First-principles data

Within r2SCAN+rVV10//rev-vdW-DF2, the reaction O3* → O2* + O* on Rh(211) precovered with 7.5 O per nm² (1.07 nm² cell) (remark: the same calculation in rev-vdW-DF2 missed its lab check on clean surfaces' barriers; an adsorbed state may be short-lived; the layer rearranges into a higher form than its reference, and a lower one may exist; no saddle, as the path falls straight to the products; the slab's lower magnetic state isn't used; the top lies below the separated reactants or products) is found to have an energy at the proposed path's maximum minus that of the non-interacting adsorbed products of 1.85 eV.
Within RPBE//rev-vdW-DF2, the SiH2I2* → SiHI2* + H* step on Si-terminated TaSi2(10-12) at a N(CH3)2 precoverage of 3.9 nm⁻² (surface cell area 1.53 nm²) (remark: the surface itself rearranges; the layer rearranges into a higher form than its reference, and a lower one may exist; the barrier may be far too high, as the top wasn't joined to the reactant; no saddle, as the path falls straight to the products) is found to have an energy at the proposed path's maximum minus that of the non-interacting adsorbed products of 0.48 eV.
Within optB88-vdW//rev-vdW-DF2, the dissociation of adsorbed WCl into adsorbed W and Cl on the Si-terminated (112) surface of tetragonal WSi2 at an initial oxygen coverage of 14.5 atoms/nm² (surface cell area 1.24 nm²) (remark: the same calculation in rev-vdW-DF2 missed its lab check on clean surfaces' barriers; the surface itself rearranges; the layer rearranges into a higher form than its reference, and a lower one may exist; an adsorbed state may be short-lived; the layer has a lower arrangement that the search missed; the barrier may be too high, as the path starts above the reactants' lowest state; may include a further rebuilding of the surface; no saddle, and the path may rise further) is found to have an energy at the proposed path's maximum minus that of the non-interacting adsorbed products of 1.99 eV.
Within r2SCAN+rVV10//rev-vdW-DF2, the SiH3Cl* → SiH2Cl* + H* step on Si-terminated NbSi2(10-12) at a CH3O precoverage of 7.8 nm⁻² (surface cell area 1.53 nm²) (remark: the same calculation in rev-vdW-DF2 missed its lab check on clean surfaces' barriers; the surface itself rearranges; the layer rearranges into a higher form than its reference, and a lower one may exist; the barrier may be far too high, as the top wasn't joined to the reactant; no saddle, as the path falls straight to the products) is found to have an energy at the proposed path's maximum minus that of the non-interacting adsorbed products of 0.96 eV and an apparent barrier along the proposed path, referenced to the gas-phase reactant of 0.64 eV.
SiH4* → SiH3* + H* on the Ni-terminated (100) surface of δ-Ni2Si (b < a < c setting) with 5.7 CO/nm² preadsorbed (surface cell area 1.05 nm²) was studied in r2SCAN+rVV10//rev-vdW-DF2 (remark: the same calculation in rev-vdW-DF2 missed its lab check on clean surfaces' barriers; the layer rearranges into a higher form than its reference, and a lower one may exist; no saddle was found on the path), where its energy at the proposed path's maximum minus that of the non-interacting adsorbed products equals 0.09 eV, its apparent barrier along the proposed path, referenced to the gas-phase reactant equals -1.51 eV and its E_top − E_top(clean surface) for the proposed reaction path, both vs. gas phase equals 0.35 eV.